[r2SCAN] orthorhombic HfZr₂In₉ in Fmmm: mean distance from Hf to its 12 nearest neighbours = 3.170 Å
[PBEsol] Mg3Hf4Zr2 in P-1: mean distance from Hf to its 12 nearest neighbours = 3.139 Å
[r2SCAN] monoclinic HfSc₂Cu₃Al₆ in C2/m: mean distance from Hf to its 12 nearest neighbours = 2.827 Å, mean distance from Sc to its 12 nearest neighbours = 2.830 Å